Calculated properties

LDA on r2SCAN+rVV10 geometries gives a (101̄0)-cut slab of B4 (wurtzite, P63mc) AlN with 6 cationic layers and vacuum on both sides (3×2 cell, bare, doped with 1 Lu for Al per 92 Å² cell, dopants in the outermost cation layer) (remark: the same calculation in r2SCAN+rVV10 missed its lab check) a ΔE_seg(Lu) relative to the middle of the film, < 0 if favorable of -1.457 eV per Lu.

r2SCAN on r2SCAN+rVV10 geometries predicts that an isolated slab with 6 metal-atom layers built from bulk P42/nmc HfO₂ in the (101) orientation (indexed on a 3.6 × 3.6 × 5.2 Å cell, bare, doped with 2 Lu for Hf and 1 O vacancy per 45 Å² cell, dopants in the outermost cation layer) (remark: the same calculation in r2SCAN+rVV10 missed its lab check; the doped film is only metastable; includes the doped film's leaving its phase with the dopants in the middle) has a ΔE_seg(Lu) relative to the middle of the film, < 0 if favorable of -0.006 eV per Lu.

r2SCAN+rVV10 predicts that an m-Hf₀.₅Zr₀.₅O₂ (1̄11) slab in vacuum (P21/c, 6 cation layers) (Hf and Zr in alternate planes, bare, doped with 2 Lu for Hf and 1 O vacancy per 44 Å² cell, dopants in the outermost cation layer) (remark: this method missed its lab check) has a ΔE_seg(Lu) relative to the middle of the film, < 0 if favorable of -0.900 eV per Lu.